DFT results

| Crystal | Symmetry | Method | E_form [eV atom⁻¹] |
|---|---|---|---|
| CsRbFeCl4 | P-1 | r2SCAN+U+rVV10 | -1.8 |
| trigonal LaScPt₂Si₂ | P3̄m1 | r2SCAN meta-GGA | -1.3 |
| Y2WC2 | P42/mnm | r2SCAN meta-GGA | -0.4 |
| tetragonal K₃NaSn₃Se₈ | P4/nbm | r2SCAN+rVV10 | -0.9 |
| triclinic C₁₅H₁₃ClN₄O | P1̄ | r2SCAN+rVV10 | -0.1 |
| monoclinic Rb₂UCl₄F₂ | C2/m | r2SCAN+U | -2.7 |
| CaY2F8 | Fmm2 | r2SCAN meta-GGA | -4.4 |
| tetragonal ordered SrAg₂In₁.₅Al₀.₅ | P4̄m2 | r2SCAN meta-GGA | -0.3 |
| orthorhombic Ba₂PdGe₃ | Fmmm | r2SCAN meta-GGA | -0.7 |
| orthorhombic Ba₂Pu₂O₇ | Imma | r2SCAN meta-GGA | -3.2 |
| monoclinic RbCO₂N₄ | C2/c | r2SCAN meta-GGA | -0.2 |
| Ho6OsO12 | R-3 | r2SCAN meta-GGA | -3.4 |